Simulation summary

1. C5H4N2Se2 (P21/m): rVV10 (remark: without LO-TO splitting) highest-frequency Γ mode without LO–TO splitting 3150 cm⁻¹
2. Sr2Cu2Cr2TeS5 (Pm): PET-OMat-S (machine-learned potential) shear modulus (VRH average) 29.53 GPa, E<sub>Hill</sub> 75.43 GPa, Poisson's ratio (Hill) 0.277, polycrystalline longitudinal sound velocity 4.553 km s⁻¹, polycrystalline shear wave velocity 2.527 km s⁻¹, elastic-constant Debye temperature T<sub>D</sub> 304.8 K
3. trigonal Nb<sub>3</sub>MoCu<sub>2</sub>Al<sub>6</sub> (P3m1), +4.5% shear strain between [11-20] and [0001]: r²SCAN mean NN distance 2.567 Å, shortest Mo–neighbor distance in the first coordination shell 2.813 Å, maximum distance from Mo to its first-shell neighbors 3.199 Å
4. tetragonal HfMnPd<sub>6</sub> (P4/mmm): PET-OMat-S (machine-learned potential) shear modulus (VRH average) 66.58 GPa, E<sub>Hill</sub> 173.9 GPa, single-crystal elastic constant C11 207.6 GPa, single-crystal elastic constant C12 124.0 GPa, single-crystal elastic constant C13 121.9 GPa, single-crystal elastic constant C33 197.7 GPa
5. PbFBr, sheet: r²SCAN directionally averaged hole effective mass (harmonic mean) 0.960 m_0, average two-dimensional elastic modulus E<sub>2D</sub> 49.88 N/m
6. tetragonal ScNi<sub>2</sub>Zn (P4/mmm): r²SCAN single-crystal elastic constant C13 103.1 GPa, single-crystal elastic constant C33 215.3 GPa, single-crystal elastic constant C44 59.88 GPa, Poisson's ratio (Hill) 0.342
7. orthorhombic Hf<sub>3</sub>Ti<sub>5</sub>Zn<sub>2</sub> (Amm2): vdW-DF-cx theoretical E<sub>g</sub> 0.00 eV
8. orthorhombic VHf<sub>2</sub>TaSi<sub>4</sub> (Pmmm), at 12 GPa: r2SCAN+rVV10 theoretical E<sub>g</sub> 0.00 eV